According to r2SCANh, In2Ga13RhO24 [P-1] has a bandgap calculated with spin–orbit coupling (SOC) of 2.50 eV, a theoretical density of 6.18 g/cc and a signed distance to the hull of all other phases (positive above) of 10 meV/atom. According to r²SCAN, Y4WN4 [P4/nmm] has a ΔHf of -1.7 eV/atom. At the r²SCAN level, the (01-12) surface of NiPd2Te2 [P321] (no spin) shows a surface energy γ of 0.6 J m-2. According to r²SCAN, V6TcRh [I4/mmm] has an average vacancy-set energy of 3.11 eV. According to r²SCAN, Hf3CoSi3 [C2/m] has a net spin moment of 0.0 μB/atom. According to r²SCAN, the (111) Mo2NiRu surface [I4/mmm] (spin-unpolarized) has a surface energy γ of 3.0 J m-2. At the r²SCAN level, Zr3CN2 [P6_3/mmc] shows a theoretical density of 7.00 g/cc, a signed distance to the hull of all other phases (positive above) of 22 meV/atom, a cohesive energy Ec of 7.36 eV/atom and an electronic DOS g(EF) of 0.16 per eV per atom. According to r²SCAN, Ti9Ru15Ge8 [Amm2] has a largest site-resolved magnetic moment of 1.08 Bohr magnetons and a magnetic energy difference ΔE = E_other − EFM (lowest-energy other order) of -5.7 meV per magnetic atom.